Formula & System & Functional & Remark & E_seg,FS (antisite, bulk NiSi₂ substitutional site to NiSi₂ fracture surface, negative if bound) [eV] \\
\hline
Ni_Si at the NiSi₂(111) (Si-terminated)/TaN(0001) (WC-type, Ta-terminated) coincidence interface & one antisite atom per 0.88 nm², matched at 7:12 surface cells, rotated by 10.9°, TaN strained by -1% and -1% & r2SCAN & not checked against measurements; an idealized interface, with no sites tried inside the TaN; the host has moments that may be an artifact; the conductor would break within itself first & 0.46 \\